At the r2SCAN level, an excess oxygen atom in a-TaC (2.03, 2.12, 2.12 and 2.36 Å from four nearby tantalum atoms, at one cell's lowest-energy site) (remark: a learned potential made the glass) shows a wavenumber of the lowest of three localised oxygen modes in a rigid host of 343 1/cm, a second-highest of the three vibrational frequencies of O in the frozen host of 446 1/cm and an O vibrational frequency (frozen host, highest of three modes) of 552 1/cm.
At the r2SCAN level, an extra O atom in amorphous Ir45Ta55 (in one cell, at the highest saddle of the easiest endless path, with nearby atoms Ta 1.96, Ta 2.00, Ta 2.01, Ir 2.19 Å away) (remark: a learned potential made the glass; no mode is imaginary here, as the unstable one also moves the host) shows a wavenumber of the lowest of three localised oxygen modes in a rigid host of 210 1/cm, a second-highest of the three vibrational frequencies of O in the frozen host of 590 1/cm and an O vibrational frequency (frozen host, highest of three modes) of 633 1/cm.
At the rev-vdW-DF2 level, the oxygen atom adsorbed on the (0001) surface of ruthenium (oxygen coverage of 1.7 nm⁻², most stable position) shows a wavenumber ν̃ of the lowest of three localised oxygen vibrations in a static lattice of 380 1/cm, an O vibrational frequency (second highest of three modes, frozen lattice) of 385 1/cm and an O vibrational frequency (highest of three modes, frozen lattice) of 474 1/cm.
According to r2SCAN, an excess oxygen atom in a-WN (in one cell, at the highest saddle of the easiest endless path, with nearby atoms W 2.02, W 2.10, W 2.16, W 2.28 Å away) (remark: a learned potential made the glass; no mode is imaginary here, as the unstable one also moves the host) has a wavenumber of the lowest of three localised oxygen modes in a rigid host of 394 1/cm, a second-highest of the three vibrational frequencies of O in the frozen host of 510 1/cm and an O vibrational frequency (frozen host, highest of three modes) of 570 1/cm.
At the r2SCAN level, an extra O atom in amorphous Ru37Ta37N26 (in one cell, at the highest saddle of the easiest endless path, with nearby atoms Ta 2.02, Ru 2.03, Ru 2.05, Ta 2.16, Ta 2.53 Å away) (remark: a learned potential made the glass; no mode is imaginary here, as the unstable one also moves the host) shows a wavenumber of the lowest of three localised oxygen modes in a rigid host of 173 1/cm, a second-highest of the three vibrational frequencies of O in the frozen host of 457 1/cm and an O vibrational frequency (frozen host, highest of three modes) of 656 1/cm.
At the rev-vdW-DF2 level, subsurface interstitial O under the ferromagnetic Ni(111) surface (2.1 O/nm², most stable site at depth ≤ 2.15 Å) shows a wavenumber ν̃ of the lowest of three localised oxygen vibrations in a static lattice of 333 1/cm, an O vibrational frequency (second highest of three modes, frozen lattice) of 458 1/cm and an O vibrational frequency (highest of three modes, frozen lattice) of 459 1/cm.
At the rev-vdW-DF2 level, atomic oxygen incorporated interstitially just below the (111)-oriented Rh surface (O coverage of 1.8 atoms/nm², most favorable site 2.15 to 4.3 Å beneath the surface) shows a wavenumber ν̃ of the lowest of three localised oxygen vibrations in a static lattice of 583 1/cm, an O vibrational frequency (second highest of three modes, frozen lattice) of 584 1/cm and an O vibrational frequency (highest of three modes, frozen lattice) of 649 1/cm.
At the rev-vdW-DF2 level, subsurface interstitial O under the Al-terminated RuAl(100) surface (1.4 O atoms/nm², most stable site up to 2.15 Å deep) shows a wavenumber ν̃ of the lowest of three localised oxygen vibrations in a static lattice of 411 1/cm, an O vibrational frequency (second highest of three modes, frozen lattice) of 414 1/cm and an O vibrational frequency (highest of three modes, frozen lattice) of 525 1/cm.
According to rev-vdW-DF2, the oxygen atom adsorbed on the (111) surface of iridium (5.2 O/nm² adlayer (3 per cell), weakest-bound atom in its most stable position, in the presence of the other adatoms) has a wavenumber ν̃ of the lowest of three localised oxygen vibrations in a static lattice of 337 1/cm, an O vibrational frequency (second highest of three modes, frozen lattice) of 340 1/cm and an O vibrational frequency (highest of three modes, frozen lattice) of 508 1/cm.
At the r2SCAN level, an excess oxygen atom in a-Ti₃₇Al₂₇C₃₆ (in one cell, at the most stable site, with nearby atoms Al 1.78, Al 1.79, Ti 1.99 Å away) (remark: a learned potential made the glass) shows a wavenumber of the lowest of three localised oxygen modes in a rigid host of 172 1/cm, a second-highest of the three vibrational frequencies of O in the frozen host of 569 1/cm and an O vibrational frequency (frozen host, highest of three modes) of 616 1/cm.
At the r2SCAN level, an excess oxygen atom in a-Ru₅₀Ta₅₀ (in one cell, at the most stable site, with nearby atoms Ta 2.07, Ta 2.11, Ta 2.12, Ta 2.27, Ta 2.29 Å away) (remark: a learned potential made the glass) shows a wavenumber of the lowest of three localised oxygen modes in a rigid host of 323 1/cm, a second-highest of the three vibrational frequencies of O in the frozen host of 394 1/cm and an O vibrational frequency (frozen host, highest of three modes) of 545 1/cm.
At the rev-vdW-DF2 level, the saddle-point configuration for an inward O hop at the W(110) surface (1.8 O atoms/nm², between its most stable site on the surface and that 2.15 to 4.3 Å deep) shows a frequency ν of the softer of the two O vibrations perpendicular to the diffusion path, host held fixed of 592 1/cm and a frozen-host vibration frequency of the oxygen atom for the harder of its two modes transverse to the path of 816 1/cm.
According to rev-vdW-DF2, subsurface interstitial O under the Ni-terminated δ-Ni2Si(100) surface (axes b < a < c, the most weakly bound atom of an adsorbed layer of 5.7 O atoms/nm² (3 per cell), with the others left on the surface, most stable site 2.15 to 4.3 Å deep) has a wavenumber ν̃ of the lowest of three localised oxygen vibrations in a static lattice of 148 1/cm, an O vibrational frequency (second highest of three modes, frozen lattice) of 313 1/cm and an O vibrational frequency (highest of three modes, frozen lattice) of 594 1/cm.
According to rev-vdW-DF2, O incorporated interstitially just under the mixed Al–Sc termination of Al₃Sc(111) (O coverage of 1.1 atoms/nm², most favorable site 2.15 to 4.3 Å beneath the surface) has a wavenumber ν̃ of the lowest of three localised oxygen vibrations in a static lattice of 384 1/cm, an O vibrational frequency (second highest of three modes, frozen lattice) of 448 1/cm and an O vibrational frequency (highest of three modes, frozen lattice) of 460 1/cm.
At the rev-vdW-DF2 level, subsurface oxygen occupying an interstitial position in Si-terminated C54-type TiSi₂(111) (axes a < b < c, 1.5 O atoms/nm², most stable site up to 2.15 Å deep) (remark: the clean surface is partly reconstructed) shows a wavenumber ν̃ of the lowest of three localised oxygen vibrations in a static lattice of 377 1/cm, an O vibrational frequency (second highest of three modes, frozen lattice) of 459 1/cm and an O vibrational frequency (highest of three modes, frozen lattice) of 522 1/cm.
According to rev-vdW-DF2, the transition state for diffusion of O into the Si-terminated Mo3Si(110) surface (1.5 O atoms/nm², between its most stable site up to 2.15 Å deep and that 2.15 to 4.3 Å deep) has a frequency ν of the softer of the two O vibrations perpendicular to the diffusion path, host held fixed of 581 1/cm and a frozen-host vibration frequency of the oxygen atom for the harder of its two modes transverse to the path of 688 1/cm.
According to rev-vdW-DF2, atomic oxygen incorporated interstitially just below the (110)-oriented Nb surface (O coverage of 1.6 atoms/nm², most favorable site 2.15 to 4.3 Å beneath the surface) has a wavenumber ν̃ of the lowest of three localised oxygen vibrations in a static lattice of 352 1/cm, an O vibrational frequency (second highest of three modes, frozen lattice) of 368 1/cm and an O vibrational frequency (highest of three modes, frozen lattice) of 639 1/cm.
At the rev-vdW-DF2 level, subsurface interstitial O under the Si-terminated tetragonal MoSi2(112) surface (1.2 O atoms/nm², most stable site up to 2.15 Å deep) shows a wavenumber ν̃ of the lowest of three localised oxygen vibrations in a static lattice of 276 1/cm, an O vibrational frequency (second highest of three modes, frozen lattice) of 347 1/cm and an O vibrational frequency (highest of three modes, frozen lattice) of 530 1/cm.